PBEsol0 gives Sc2AlN3 (P-3m1) (+1.6% uniaxial strain along [0001], other dimensions held) a calculated band gap of 2.14 eV.
optB88-vdW predicts that Zr2NS (P4/mmm) has a near-Fermi-level density of states (DOS, window half-width ≈ 0.2 eV) of 0.547 states/eV per atom and an average electron speed at the Fermi level of 7.845 10⁵ m/s.
PBE predicts that Zn3CoEr (Pm-3m) has an E_f of -0.21 eV atom⁻¹.
revTPSS gives AgCoRhNb (Pmmm) (ε_biax = +1% in the (001) plane) a near-Fermi-level density of states (DOS, window half-width ≈ 0.2 eV) of 0.254 states/eV per atom and an average electron speed at the Fermi level of 3.752 10⁵ m/s.
r2SCAN predicts that TaMn (Cmmm) has a near-Fermi-level density of states (DOS, window half-width ≈ 0.2 eV) of 0.945 states/eV per atom, an average electron speed at the Fermi level of 4.844 10⁵ m/s, an electron spin polarization in an energy window around EF of 6.73 % and a maximum local spin moment of 1.585 μ_B.
MACE-MPA-0+D3(BJ) (machine-learned potential) predicts that ordered InSe0.5S0.5 (Pm) (-1% [100] uniaxial strain) has a V/N of 28.4 Å³/atom.
LDA gives PbSnSeTe (P21/m) (ε_biax = +2.4% in the (100) plane) a V/N of 29.6 Å³/atom.
rSCAN predicts that CrNaP2S7 (C2) (ε_biax = +2.4% in the (001) plane) has a net spin moment of 0.27 μB per atom.
LAK gives full-Heusler SnCo2Ti (at a pressure of 4.5 GPa) (remark: doubtful: the average over energy may be far from the value at the Fermi level itself, and can even change the other way) an electron spin polarization in an energy window around EF of 98.86 %.
PBEsol gives fluorite-type CoSi2 (Fm-3m) (ε_biax = +0.8% in the (001) plane) (remark: without LO-TO splitting) a highest Γ-point phonon frequency of 349 cm⁻¹.
SevenNet-0 (machine-learned potential) predicts that PbGeO4 (Cmmm) has a bulk elastic modulus of 142 GPa.
PBEsol predicts that a free-standing 2D crystal of FeRuBr6 (-0.8% in-plane biaxial strain) (remark: doubtful) has a mean nearest-neighbour distance of 2.473 Å, a thickness t measured between outermost atomic centres of 2.848 Å, a minimum first-shell distance around Br of 2.467 Å and a longest Br–X distance (X = first-shell neighbor) of 2.513 Å.
MACE-MPA-0 (machine-learned potential) predicts that VTi3O8 (C2/m) (ε_biax = -0.75% in the (100) plane) has a V/N of 10.6 Å³/atom.
MACE-MPA-0 (machine-learned potential) gives ordered Zn0.5Cd0.5Se0.25Te0.75 (R3m) (ε_biax = -3.6% in the (0001) plane) an energy difference ΔE with respect to the unstrained lattice of 21.63 meV/atom and a mean in-plane stress (negative in compression) of -3.186 GPa.
MS2 gives Sb4S2TeSeI4 (Pm) ([010]–[100] shear strain: +3.6%) a calculated band gap of 1.25 eV.
r2SCAN gives VMoS4 (P-6m2) a net spin moment of 0.16 μB per atom.